{"compound": "the reaction N2O* → N2* + O* on Ru(0001) precovered with 1.3 dmbd per nm²", "system": "1.59 nm² cell, dmbd: 2,3-dimethylbutadiene", "method": "r2SCAN+rVV10//rev-vdW-DF2", "remark": "the same calculation in rev-vdW-DF2 missed its lab check on clean surfaces' barriers", "activation energy from the adsorbed reactant [eV]": 0.20, "ETS − E(separately adsorbed products) [eV]": 3.21, "transition-state energy referenced to the vapour-phase reactant [eV]": -1.35}
{"compound": "GaAs (gallium arsenide)", "system": "W in an interstitial position (W_{i}), charge +2, spin 1, about C3v symmetry, nucleus: W with 4 Ga at 2.56 to 2.69 Å and 6 As at 2.78 to 2.85 Å, part of the defect and with the most spin", "method": "DD-PBE0 on HSE06 geometries", "remark": "transition-metal guests' couplings missed their lab check; much of the isotropic part may be the PAW potential's error; the PAW potential made test molecules' isotropic parts too large; the orbital term is left out, and may be large; the isotropic part lacks core polarization", "A_iso(¹⁸³W) [MHz]": -65.6}
{"compound": "N on O's site with added H near the interface of amorphous SiO2 on amorphous InGaZnO4 (model 2)", "system": "1.5 Å into the a-InGaZnO4 from interface 1", "method": "HSE06", "remark": "one site in one model; shallow levels aren't counted; the passivant doesn't stay bonded at the defect; a nearby site is lower; a lower state of another sort isn't counted; includes a wider rearrangement of the stack; a more oxidized form may be more stable; its depth differs with its charge", "stable charge state at the a-InGaZnO4 VBM [e]": 6}
{"compound": "NiAl", "space_group": "Pm-3m", "system": "Zr migration by the vacancy mechanism, starting from Zr on Ni's site and a vacancy of Ni, whose lowest pair has Zr moved to Al's site, rich limits set by the pure elements or spontaneous vacancies, ignoring other compounds", "method": "PBEsol on r2SCAN geometries", "remark": "the same calculation in r2SCAN missed its lab check; an upper bound; diffusion in real samples may be far faster", "activation energy for diffusion including vacancy formation in the nickel-rich limit [eV]": 3.40, "activation energy for diffusion including vacancy formation in the aluminum-rich limit [eV]": 2.28}
{"compound": "HfSiO4", "space_group": "I41/amd", "system": "B on Si's site next to Si on Hf's site, charge -1", "method": "r2SCAN", "remark": "such values missed their lab check; the frozen core may make Si's shifts 10 to 20% too large", "defect-induced change in the 2p binding energy of one silicon atom 1.2 Å from the center of the defect (initial-state model, relative to the perfect crystal) [eV]": 1.82, "initial-state Si 2p BE shift vs. the perfect crystal (avg. of 2 atoms, 3.1 Å from defect center) [eV]": 0.03, "defect-induced change in the 2p binding energy of one silicon atom 5.0 Å from the center of the defect (initial-state model, relative to the perfect crystal) [eV]": -0.85}
{"compound": "P on Si's site with added H near the interface of HfO2/SiO2 on Si(001)", "system": "2.1 Å deep in Si, interface 1, top SiO2/Si(001) interface", "method": "HSE06", "remark": "one site in one model; one charge is only metastable; includes a wider rearrangement of the stack; this method missed its lab check", "defect level (+2/+1) above EV of silicon [eV]": 1.22, "defect level (+2/0) above EV of silicon [eV]": -0.14, "defect level (+1/0) above EV of silicon [eV]": -1.50}
{"compound": "Mo(110) (clean)", "system": "band of the bend of CH bonded to two C and Mo (the 6th highest in wavenumber of 6 such; 2 modes per cell) at the reacting site after the step aniline → NHPh* + H* (aniline dissociates at a bond to H), cell area 1.1 nm²", "method": "rev-vdW-DF2", "remark": "such values missed their lab check in r2SCAN+rVV10; the product may have lower forms", "harmonic freq. (intensity-weighted avg.) [cm^-1]": 685}
{"compound": "RhF6 adsorbed on Al/Rh-terminated RhAl(110) precovered with 15.8 Rh per nm²", "system": "1.01 nm² cell", "method": "rev-vdW-DF2", "remark": "the surface itself rearranges; the program warned about an electronic state", "net Bader charge of the adsorbate [e]": -1.34, "ΔWF on adsorption [eV]": 2.22, "largest harmonic frequency of the adsorbed species [cm^-1]": 631}
{"compound": "GaN (gallium nitride)", "system": "Mn dopant on a Ga site paired with a Ga vacancy defect (MnGa–VGa), 0 charge state, S = 5/2, symmetry close to Cs", "method": "r2SCAN on HSE06 geometries", "remark": "may be spin-contaminated", "integrated spin density summed over all Ga sites [electrons]": 0.09, "integrated spin density summed over all Mn sites [electrons]": 2.96, "integrated spin density summed over all N sites [electrons]": 1.95}
{"compound": "Si (silicon)", "system": "substitutional Au atom paired with Fe in an interstitial position (Au_{Si}–Fe_{i}), charge 0, spin 3/2, about Cs symmetry, nucleus: Si with 4 Si at 2.34 to 2.40 Å and 1 Fe at 2.61 Å, 2.61 Å from the atom with the most spin", "method": "DD-PBE0 on HSE06 geometries", "remark": "the isotropic part lacks core polarization", "isotropic part of the ²⁹Si hyperfine tensor [MHz]": -7.04, "²⁹Si anisotropic hyperfine parameter b (with A∥ = a + 2b) [MHz]": 1.03}
{"compound": "SiO2(101) (α-cristobalite, OSiMe3: 2.4 nm⁻², OH: 2.4 nm⁻²)", "system": "Cl atom (in Cl2Si; bonded to Si; one of 2 alike) of reacted SiCl2 (turned into CH3Cl2Si (with CH3 from the slab, on Si)), surface coverage 0.61 nm⁻²", "method": "r2SCAN on r2SCAN+rVV10 geometries", "remark": "one of several forms of this termination; other products may be lower", "net Bader charge of the chlorine atom in the ground state [e]": -0.75, "Bader charge on core-ionised Cl, counting the hole's positive charge [e]": -0.01, "Bader electron gain ΔN of the adsorbate in response to core ionization (overestimates the transferred charge)": 0.43}
{"compound": "gaseous Mn(CF3)(CO)4⁻", "system": "anion of: tetracarbonyl(trifluoromethyl)manganese", "method": "ωB97M-V//ωB97X-D3(BJ)", "spin multiplicity of the ground state": 2}